Within r²SCAN, Sc3Ni2PdSn3 intermetallic [P-62m, No. 189] is found to have a calculated band gap Eg of 0.00 eV. La5PdZn4 [P4/mmm] was studied in r²SCAN, where its imaginary dielectric function ε2 (interband only) at 0.5 eV equals 62, its imaginary dielectric function ε2 (interband only) at 0.75 eV equals 41, its imaginary dielectric function ε2 (interband only) at 1 eV equals 37, its imaginary dielectric function ε2 (interband only) at 1.25 eV equals 27, its imaginary dielectric function ε2 (interband only) at 1.5 eV equals 25 and its imaginary dielectric function ε2 (interband only) at 2 eV equals 19. C8H18Cl3O5Pr [P-1, No. 2] was studied in r²SCAN+rVV10, where its energy separation between the two highest valence bands equals 0.05 eV. Within r²SCAN+rVV10 shifted to the HSE06 gap, ordered ReSe0.5S1.5 [P-1, No. 2] is found to have a calculated absorption threshold measured from the band-gap energy of 0.07 eV, a threshold energy for direct absorption of 10 per micrometer of 2.29 eV, an optical absorption coefficient for vertical transitions at a wavelength of 589 nm of 5.9 per μm and a theoretical maximum power conversion efficiency of a 0.5 μm thick solar cell from direct absorption of 27.0 %. Y2CuInSe4 [Cmcm] was studied in r²SCAN+rVV10, where its electron density-of-states effective mass equals 0.98 m_0, its conduction-band effective DOS at 300 K equals 2.4e+19 per cm³, its spacing of the two lowest CBs equals 0.00 eV, its effective mass of a hole (m*h) equals 0.57 m_0, its density of states effective mass of holes equals 0.60 m_0 and its effective density of states in the valence band at 300 K equals 1.2e+19 per cm³. Within HSE06, Ca5Co2Sc2O12 (calcium cobalt scandium oxide) [C2, No. 5] is found to have a calculated smallest valence-to-conduction band separation at the same k-point of 3.15 eV. Within r²SCAN+rVV10, TaBr4F6 [P21/c, No. 14] is found to have a magnetic moment of 0.09 μB per atom. Within r²SCAN+U, Ca2NpVO6 (calcium neptunium vanadium oxide) [P21/c, No. 14] is found to have a V/N of 12.7 Å³ per atom. Rh2GaSi (rhodium gallium silicide) [P4/mmm, No. 123] was studied in r²SCAN, where its number of electrons in occupied 3p states per Si atom equals 2.6 and its occupied Si 3p band center relative to the Fermi level equals -5.71 eV. Within r²SCAN, VPd4Pt3 intermetallic [Immm, No. 71] is found to have a shortest Pt–Pt bond length of 2.69 Å, a dNN(V–Pd) of 2.71 Å, a dNN(V–Pt) of 2.71 Å and a shortest Pd–Pd bond length of 2.76 Å. Within r²SCAN, Y2MnIr4Ge3 (yttrium manganese iridium germanide) [P-4m2, No. 115] is found to have an abs(m_spin) on Mn (SOC) of 3.50 μB. La3Ga2Si4 (lanthanum gallium silicide) [C2/m, No. 12] was studied in r²SCAN, where its imaginary dielectric function ε2 (interband only) at 3 eV equals 13 and its imaginary dielectric function ε2 (interband only) at 5 eV equals 7.7.